Calculated properties

Rh₃Mn₂In in P4/mmm / DFT-LDA (remark: doubtful: it includes the strain energy of another functional's geometry) / enthalpy of formation: -0.04 eV atom⁻¹
PdCo₂Fe₄Mn in P4/mmm / DFT (PBEsol) / enthalpy of formation: 0.13 eV atom⁻¹
CoMoNb in I4mm / DFT (PBEsol) / volumetric mass density: 9.664 g/cm³ / mean nearest-neighbour (NN) spacing: 2.591 Å / unit cell dimension a: 2.675 Å / lattice parameter c: 11.90 Å / average Nb-site bond length (11 nearest neighbors): 2.768 Å
BiCaS₂Br in C2/m / MACE-MPA-0 (machine-learned potential) / enthalpy of formation: -1.29 eV atom⁻¹
ZrHfI₄Cl₂ in C2, +2% equibiaxial strain in (001), other strain components zero / rev-vdW-DF2 (remark: doubtful) / DOS within ~0.2 eV of EF: 0.525 states/eV per atom
Fe₇Mn in Im3̄m / DFT (r2SCAN) / DOS within ~0.2 eV of EF: 0.683 states/eV per atom / electron spin polarization in an energy window around EF: -61.00 % / max. atomic spin moment ms: 3.434 Bohr magnetons
Sr₂B₂SiO₇ in P4̄2₁m / SevenNet-0 (machine-learned potential) / Hill shear modulus: 71.65 GPa / Hill-averaged Young's modulus: 181.1 GPa / single-crystal elastic constant C11: 226.9 GPa / single-crystal elastic constant C12: 81.57 GPa / single-crystal elastic constant C13: 78.78 GPa / single-crystal elastic constant C33: 219.5 GPa
AuIn3Bi3 in I4mm / hybrid DFT (HSE06) / calculated energy band gap: 0.00 eV